Co<sub>5</sub>Pt<sub>7</sub> in Cm, neutral antisite platinum on the cobalt sublattice (site 3 of 5), Pt-rich case, periodic cell with 36 atoms by hybrid DFT (HSE06) (remark: doubtful: it includes the strain energy of another functional's geometry) -> formation energy -0.82 eV
ScPdAuZn in F-43m, (110) surface plane, film 13.5 angstroms in thickness by r2SCAN+D3(BJ) -> density of states within about 0.2 eV of the Fermi level 0.500 states/eV per atom
BaPtGa in P4/nmm, (100) surface plane, film 9.3 angstroms in thickness by DFT-PBEsol -> density of states within about 0.2 eV of the Fermi level 0.671 states/eV per atom
Y<sub>8</sub>SbTe<sub>4</sub>Se<sub>3</sub> in R-3m, tellurium-site bromine (site 1 of 2), 1 out of 8 by DFT-PBEsol -> density of states within about 0.4 eV of the Fermi level 0.473 states/eV per atom
CuAg<sub>4</sub>Al<sub>4</sub> in I4/mmm by EAM (force field) -> elastic constant C44 47.87 GPa, highest zone-centre vibration of the computed cell 263.6 cm⁻¹, energy of mixing from Cu5Al4 and Ag5Al4 in the I4/mmm structure 7.853 meV/atom, Poisson's ratio (Hill average) 0.360, longitudinal speed of sound in a polycrystal 4.902 km/s, transverse speed of sound in a polycrystal 2.290 km/s
Sr<sub>2</sub>TiO<sub>3</sub>F<sub>2</sub> in P4/nmm, (100) surface plane, film 7.5 angstroms in thickness by DFT (r2SCAN) -> surface energy 0.66 J/m²
Fr<sub>2</sub>BiF<sub>6</sub>, thin film exposing the (10-11) face, ca. 8 Å thick, in the ordered crystal's own setting, outermost F sites occupied by Cl by HISS (remark: doubtful) -> work function 6.92 eV
Co<sub>11</sub>Pb<sub>5</sub> in Pm-3m by SevenNet-0 (machine-learned potential) -> bulk modulus 135 GPa
LaPdBi2, (101) film, about 8 Å thick (on the ordered crystal's own axes), with Pb for the outermost Bi by DFT (r2SCAN) -> work function 4.17 eV
InAu<sub>2</sub>Sb in P4/mmm, (110) surface plane, film 8.4 angstroms in thickness by hybrid DFT (HSE06) -> theoretical band gap 0.00 eV
MgO<sub>8</sub>Cl<sub>2</sub> in P2<sub>1</sub>/c, oxygen-site fluorine (site 4 of 4), 1 out of 32 by SevenNet-0 (machine-learned potential) -> substitution energy -1.00 eV
HfZn<sub>8</sub> in I4/mmm, (110) surface plane, film 11.7 angstroms in thickness by DFT-PBEsol -> work function 4.36 eV